## PtK2SeS (Pmmn, orthorhombic), periodic 2/2 multilayer
LDA results
effective mass of electrons: 0.47 mₑ